clean W(110) surface, surface W atom (bonded to 10 W, and to Si of the adsorbate; level with the adsorbate-free surface's top heavy atom) beside intact adsorbed SiF4, surface coverage 0.88 nm⁻²; r2SCAN ΔSCF on r2SCAN+rVV10 geometries (remark: its lab check passed, but had no case like this; partly dissociated, with a bond stretched by over 18%; at best metastable, as a reacted form is lower); binding energy of the W 4f7/2 photoemission line (zero at the Fermi level, calibrated using one measured line): 30.88 eV; W 4f7/2 core-level shift with respect to the substrate line: -0.51 eV; W 4f7/2 CLS in the initial-state approximation, relative to the substrate peak: -0.40 eV; screening component of the substrate-referenced tungsten 4f7/2 binding-energy shift: -0.11 eV